DFT results

Calculations on orthorhombic AcCuTh₂N₄ in Cmcm with r2SCAN with spin–orbit coupling yield a valence spin splitting of 0.00 meV, a valence spin splitting coefficient α of 0.00 eV Å, a conduction spin splitting of 0.00 meV and a conduction spin splitting coefficient α of 0.00 eV Å. With r2SCAN with spin–orbit coupling, we obtain for hexagonal NaAsO₃NH₃ in P6₃ a valence spin splitting of 9 meV and a conduction spin splitting of 0.00 meV. Calculations on orthorhombic KUSbO₆ in Ima2 with r2SCAN with spin–orbit coupling yield a valence spin splitting of 0.00 meV and a conduction spin splitting of 2 meV. With r2SCAN with spin–orbit coupling, we obtain for KZnScS3 in Cmcm a valence spin splitting of 0.00 meV, a valence spin splitting coefficient α of 0.00 eV Å, a conduction spin splitting of 0.00 meV and a conduction spin splitting coefficient α of 0.00 eV Å. Calculations on tetragonal Tl₂NbOF₅ in I4mm with r2SCAN with spin–orbit coupling yield a valence spin splitting of 0.00 meV, a conduction spin splitting of 10 meV and a conduction spin splitting coefficient α of 0.07 eV Å. Calculations on LiB2AsO6 in R-3 with r2SCAN with spin–orbit coupling yield a valence spin splitting of 0.00 meV, a valence spin splitting coefficient α of 0.00 eV Å, a conduction spin splitting of 0.00 meV and a conduction spin splitting coefficient α of 0.00 eV Å. With r2SCAN with spin–orbit coupling, we obtain for monoclinic C₁₀H₇BrN₂ in P2₁/c a valence spin splitting of 0.00 meV, a valence spin splitting coefficient α of 0.00 eV Å, a conduction spin splitting of 0.00 meV and a conduction spin splitting coefficient α of 0.00 eV Å. Calculations on rhombohedral Li₇N₂At in R3m with r2SCAN with spin–orbit coupling yield a valence spin splitting of 0.00 meV and a conduction spin splitting of 0.00 meV.